compound  space group  system  method  remark  ΔEf [eV per atom]  expt.
hexagonal trivanadium tetrasulfide  P63/m  -  SCAN+rVV10  doubtful: it includes the strain energy of another functional's geometry  -1.2  -
spinel zinc gallate  Fd-3m  -  WC  doubtful: it includes the strain energy of another functional's geometry  -1.9  -
In4TeSe2S  Pm  -  HSE06+D3(BJ)  doubtful: it includes the strain energy of another functional's geometry  -0.5  -
monoclinic Mg2CdHgZn2Te6  C2  -  AM05  -  -0.4  -
monoclinic Zr3S2Se4  C2/m  two-dimensional (2D) nanosheet, thickness 1 layer  SevenNet-0+D3(BJ) (machine-learned potential)  -  -1.3  -
rhombohedral Ba2PtSi  R3m  -  r²SCAN+SOC  doubtful: it includes the strain energy of another functional's geometry  -0.7  -
orthorhombic BaSrHfS4  Cmmm  -  HSE06  -  -2.1  -
trigonal MgCd2Hf3N6  P31m  -  HSE06  -  -1.0  -
tetragonal Y4ZnAl3  P4/mmm  -  SG4  -  -0.4  -
rhombohedral ZnSnS3  R-3  -  PET-MAD-S 1.6+D3(BJ) (machine-learned potential)  -  -0.7  -
rutile vanadium dioxide  P42/mnm  -  LDA  doubtful: it includes the strain energy of another functional's geometry  -2.8  formation enthalpy -713 kJ/mol (tetragonal)
hexagonal YCuZn  P-62m  -  HSE06  doubtful: it includes the strain energy of another functional's geometry  -0.3  -
rhombohedral ZrTi3Te8  R-3m  two-dimensional (2D) nanosheet, thickness 1 layer  HSE06+D3(BJ)  doubtful: it includes the strain energy of another functional's geometry  -0.6  -
hexagonal Sr3PtGa3Ge2  P-62m  -  HSE06  doubtful: it includes the strain energy of another functional's geometry  -0.6  -
tetragonal VHfTaC3  I4mm  -  PBEsol  -  -0.7  -
monoclinic Fe5Co2Ni5  C2/m  -  PBEsol  -  0.0  -
cubic Cs2HgF6  Fm-3m  -  r²SCAN+SOC  doubtful: it includes the strain energy of another functional's geometry  -2.0  -
cubic La3CePt16In4  P-43m  -  PBEsol  -  -0.8  -
monoclinic Mg4SnSeS2Te2  Pm  -  WC  doubtful: it includes the strain energy of another functional's geometry  -1.0  -
trigonal Rh3NiAl6  P3m1  -  PBEsol  -  -0.8  -
monoclinic CuAg3Hg2Sn2Te8  C2  -  WC  doubtful: it includes the strain energy of another functional's geometry  0.0  -
monoclinic Zr2Ti3RuN6  C2/m  -  mBEEF  doubtful: it includes the strain energy of another functional's geometry  -1.4  -
Mg2HfTiO6  R3  -  r²SCAN  -  -3.4  -
rhombohedral Ti2VMoC4  R3m  -  LDA  doubtful: it includes the strain energy of another functional's geometry  -0.6  -
Sn3Ge2  R3m  -  PET-OMAD-S (machine-learned potential)  -  0.0  -
monoclinic SnGeO2  Pc  -  rev-vdW-DF2  -  -1.4  -
monoclinic Mg3Se2Te  Cc  -  LDA  doubtful: it includes the strain energy of another functional's geometry  -1.1  -
monoclinic RbKOsO2F4  Cm  -  r²SCAN  -  -2.2  -
monoclinic In3Al3Se2Te4  Cm  -  r²SCAN+D3(BJ)  -  -0.5  -
tetragonal TaCoNi  I4mm  -  r²SCAN  doubtful: it includes the strain energy of another functional's geometry  -0.2  -
VW8  I4/mmm  -  r²SCAN  -  0.0  -
cubic Fe2NiGa  F-43m  -  SevenNet-0 (machine-learned potential)  -  -0.2  -